{"compound": "ScGa(BO3)2", "space_group": "R-3, no. 148", "method": "HSE06 hybrid DFT", "energy of formation [eV per atom]": -2.70}
{"compound": "barium thorium oxide", "space_group": "Pm-3m, no. 221", "method": "r2SCAN meta-GGA", "energy of formation [eV per atom]": -3.53}
{"compound": "Ba2RhCu", "space_group": "P6_3/mmc, no. 194", "method": "r2SCAN+rVV10", "energy of formation [eV per atom]": -0.17}
{"compound": "rock-salt ZrN", "space_group": "Fm-3m", "method": "r2SCANh", "energy of formation [eV per atom]": -1.94, "measured": "formation enthalpy = -365.3 kJ/mol (fcc metal lattice, 298 K)"}
{"compound": "Hf8O15", "space_group": "P1, no. 1", "system": "ISPIN = 1", "method": "r2SCAN meta-GGA", "energy of formation [eV per atom]": -3.67}
{"compound": "Ni3Si4", "space_group": "R-3m", "method": "r2SCAN meta-GGA", "energy of formation [eV per atom]": -0.37}
{"compound": "Ru3Pt", "space_group": "Pm-3m, no. 221", "method": "r2SCAN meta-GGA", "energy of formation [eV per atom]": 0.06}
{"compound": "hafnium pentatelluride", "space_group": "Cmcm, no. 63", "method": "vdW-DF3-opt2", "energy of formation [eV per atom]": -0.42}
{"compound": "CaPd3Au2", "space_group": "P6/mmm, no. 191", "method": "r2SCAN meta-GGA", "energy of formation [eV per atom]": -0.48}
{"compound": "Li2Ba2HfS5", "space_group": "C2/m, no. 12", "method": "r2SCAN meta-GGA", "energy of formation [eV per atom]": -2.01}
{"compound": "Rh2AgZn3", "space_group": "Cmmm, no. 65", "method": "r2SCAN+rVV10", "energy of formation [eV per atom]": -0.37}
{"compound": "FeZr3I3", "space_group": "P2_1/m, no. 11", "method": "r2SCAN+rVV10", "energy of formation [eV per atom]": -0.67}
{"compound": "CeIrSi2", "space_group": "Cmcm, no. 63", "method": "r2SCAN meta-GGA", "energy of formation [eV per atom]": -1.00}
{"compound": "ordered Y2Hf1.875Ti0.125O7", "space_group": "R-3m, no. 166", "method": "r2SCAN meta-GGA", "energy of formation [eV per atom]": -3.82}
{"compound": "BaCuScTe3", "space_group": "Cmcm, no. 63", "system": "ISPIN = 1", "method": "r2SCAN meta-GGA", "energy of formation [eV per atom]": -1.36}
{"compound": "Ag7PS6", "space_group": "P2_13, no. 198", "method": "r2SCAN meta-GGA", "energy of formation [eV per atom]": -0.22}